La₂Rh₃AuGa₄ [P-4m2, no. 115], neutral Rh vacancy defect (4-fold site), supercell size: 30 atoms, reference: pure elements; HSE06 (remark: doubtful: it includes the strain energy of another functional's geometry); E_form 1.32 eV
In5Al [Cmmm], neutral In vacancy (site 2 of 3), 36-atom cell, In-rich; PBEsol (remark: doubtful); E_form 0.38 eV
Ga₄Al₄PAs₇ [R3, no. 146], neutral Ga vacancy defect (site 1 of 2), supercell size: 32 atoms, reference: pure elements; r2SCAN; E_form 3.33 eV
GaAl₃As₂Sb₂ [R3m, no. 160], neutral Ga-on-Sb antisite (next to 3 Al and 1 Ga), supercell size: 32 atoms, reference: pure elements; PBEsol (remark: doubtful); E_form 1.38 eV
Y₂Cu₃GaGe₄ [P-4m2, no. 115], neutral Ge vacancy defect (site 2 of 3), supercell size: 30 atoms, reference: pure elements; MACE-MPA-0 (machine-learned potential); E_form 0.82 eV
MgInAl [I4mm, no. 107], neutral Mg-on-Al antisite, supercell size: 27 atoms, reference: pure elements; r2SCAN; E_form -0.33 eV
GaGe₂Sb [I-42d, no. 122], neutral Ga-on-Sb antisite, supercell size: 32 atoms, reference: pure elements; HSE06 (remark: doubtful: it includes the strain energy of another functional's geometry); E_form 0.61 eV
Mg₂HfIn [P4/mmm, no. 123], neutral native In interstitial, supercell size: 32 atoms, reference: pure elements; r2SCAN+D3(BJ) (remark: doubtful: it includes the strain energy of another functional's geometry); E_form 1.91 eV
β-LiFePO₄, neutral Fe vacancy defect, supercell size: 28 atoms, reference: pure elements; TM (remark: doubtful: it includes the strain energy of another functional's geometry); E_form 4.06 eV
Zn8S5SeTe2 [P3m1], neutral S vacancy (site 5 of 5), 64-atom cell, from the pure elements; PBEsol; E_form 3.61 eV
Sc2InAlN4 [Cmmm], neutral N vacancy (next to 2 Al, 2 In and 2 Sc), 48-atom cell, from the pure elements; HSE06 (remark: doubtful: it includes the strain energy of another functional's geometry); E_form 2.72 eV
Sc2TiVO6 [R3], neutral V vacancy, 40-atom cell, from the pure elements; r2SCAN+D3(BJ)-ATM (remark: not the ground state); E_form 2.42 eV
ordered Ge₁.₅Si₃.₅C [P3m1, no. 156], neutral O at an interstitial site, supercell size: 36 atoms, reference: pure elements; r2SCAN+D3(BJ) (remark: doubtful: the cells may differ in a second way, such as a distortion that only some of them made, so their differences needn't come from the stated change); E_form -3.14 eV
KSb₂Se₄ [P-1, no. 2], neutral Se-on-Sb antisite (3-fold site), supercell size: 28 atoms, reference: pure elements; SevenNet-l3i5 (machine-learned potential) (remark: doubtful: it relaxed to a cell whose proportions differ from the given one's by over 8%); E_form 0.96 eV
YScN₂ [R3m, no. 160], neutral native N interstitial, supercell size: 48 atoms, reference: pure elements; LDA (remark: doubtful: it includes the strain energy of another functional's geometry); E_form 1.52 eV
CaTi₂IrO₈ [Cmmm, no. 65], neutral Ir-on-Ti antisite, supercell size: 24 atoms, reference: pure elements; HSE06 (remark: doubtful: it includes the strain energy of another functional's geometry); E_form 7.22 eV
ordered Sn₀.₅Ge₀.₅O [P4/nmm, no. 129], neutral native Ge interstitial, supercell size: 32 atoms, reference: pure elements; PET-OMat-S (machine-learned potential) (remark: doubtful: it includes the strain energy of another functional's geometry); E_form 3.87 eV
Ti₂N [P-3m1, no. 164], neutral Ti vacancy defect, 27-atom supercell, N-rich conditions; HSE06 (remark: doubtful: it includes the strain energy of another functional's geometry); E_form 1.88 eV
ordered In₀.₃₇₅Al₀.₆₂₅N [Cm, no. 8], neutral In vacancy defect (site 3 of 3), supercell size: 48 atoms, reference: pure elements; PBEsol; E_form 6.17 eV
CsNaHgF6 [P312], neutral F vacancy, 27-atom cell, from the pure elements; HSE06 (remark: doubtful: it includes the strain energy of another functional's geometry); E_form -1.35 eV
Sn₂Ge₄SeTe₅ [P1, no. 1], neutral Te vacancy defect (site 5 of 5), supercell size: 24 atoms, reference: pure elements; HSE06 (remark: doubtful: it includes the strain energy of another functional's geometry); E_form 1.15 eV
NbPd5Al [P4/mmm], neutral Al interstitial, 28-atom cell, from the pure elements; HSE06 (remark: doubtful: it includes the strain energy of another functional's geometry); E_form -0.41 eV
Sc₄Ag₂CuAl [R-3m, no. 166], neutral Cu-on-Al antisite, supercell size: 32 atoms, reference: pure elements; SevenNet-l3i5 (machine-learned potential); E_form 0.51 eV
La₂Ag₂SiSn [P3m1, no. 156], neutral Si vacancy defect, supercell size: 24 atoms, reference: pure elements; r2SCAN (remark: doubtful: it includes the strain energy of another functional's geometry); E_form 2.33 eV
monoclinic BaCO₃, neutral O vacancy defect (site 1 of 2), supercell size: 40 atoms, reference: pure elements; r2SCAN+rVV10; E_form 4.96 eV
GaAl₂Sb₃ [P2, no. 3], neutral Ga vacancy defect, supercell size: 24 atoms, reference: pure elements; SCAN (remark: doubtful: it includes the strain energy of another functional's geometry); E_form 2.67 eV
Sc₂Co₃Ga [R-3m, no. 166], neutral O at an interstitial site, supercell size: 24 atoms, reference: pure elements; HSE06 (remark: doubtful: it includes the strain energy of another functional's geometry); E_form -10.56 eV
ScHf3Pt12 [P4/mmm], neutral Hf-on-Pt antisite (site 1 of 5), 32-atom cell, from the pure elements; PBEsol; E_form 1.11 eV
CsRbAgSb [P21/m], neutral Rb vacancy, 32-atom cell, from the pure elements; MACE-MPA-0+D3(BJ) (machine-learned potential); E_form 1.29 eV
IrZnIn2 [P63/mmc], neutral In vacancy, 32-atom cell, from the pure elements; PBEsol; E_form -0.01 eV
La₃CoGa₃Ge₂ [P31m, no. 157], neutral Ge vacancy defect, supercell size: 27 atoms, reference: pure elements; r2SCAN; E_form 1.64 eV
CaGe₂P₂ [R-3m, no. 166], neutral native Ge interstitial, supercell size: 35 atoms, reference: pure elements; HSE06 (remark: doubtful: it includes the strain energy of another functional's geometry); E_form 3.83 eV